Calculated properties

amorphous SiO2 with 4.1 OH per nm², reaction O-H* + RuCp2 → O-Ru(C5H5)* + CpH (RuCp2 = bis(cyclopentadienyl)ruthenium) at a full inhibitor layer of bis(dimethylamino)dimethylsilane (bound by SiMe2(NMe2)2 + H* → SiC4H12N* + C2H7N; 2.1 per nm²), less one molecule per cell,, 1.45 nm² cell / optB88-vdW//r²SCAN+rVV10 (remark: not checked against measurements; one patch of a glass that a learned potential made; the reference layer relaxed to a lower form; the slab has a lower form) / ETS − E(separated reactants): 1.28 eV / activation barrier from the adsorbed state: 2.23 eV / change in transition-state energy on inhibition, inhibited minus uninhibited, most favourable site on each surface: 1.03 eV / reaction energy before product desorption, relative to the separated reactants: 0.45 eV / ΔE, separated reactants → separated products: 1.75 eV
bare p(2x2) Si(100) slab with buckled Si–Si dimers, band of the antisymmetric Si-C stretch of CH3 bonded to Si (mixed with the rock of CH3 bonded to Si; one mode per cell) at the reacting site after the step SiMe3(NMe2) → SiMe3* + NMe2*, lateral cell size 1.2 nm² / DFT (PBEsol) (remark: the product may have lower forms) / harmonic frequency: 667 cm^-1
O vacancy near the interface of Hf0.5Zr0.5O2/SiO2 on the Si(001) substrate, 2.3 Å into the amorphous SiO2 from interface 3, the second interface of SiO2 with Hf0.5Zr0.5O2, at a site bonded to 2 Si / HSE06 hybrid DFT (remark: one site in one model; one charge is only metastable; not converged with the cell's size; this method missed its lab check) / Fermi energy relative to the Si VBM at which charge states +1 and 0 are equally stable: -1.02 eV / energy from the +1/0 defect level up to the conduction band minimum of silicon: 2.14 eV / Et − Ev (+1/0), a-Hf0.5Zr0.5O2: 2.27 eV / separation between the amorphous Hf0.5Zr0.5O2 conduction-band edge and the +1/0 trap level, EC − Et: 3.04 eV / Et − Ev (+1/0), a-SiO2: 2.81 eV / separation between the amorphous SiO2 conduction-band edge and the +1/0 trap level, EC − Et: 4.66 eV
Ta3S2 (Aem2, No. 39), geometry optimized at the r²SCAN level, axis convention c < a < b / HSE06 hybrid DFT (remark: its Fermi surface is small, so slight doping could change this greatly; it may really have a gap in this method) / ⟨vF⟩: 2.03 ×10⁵ m/s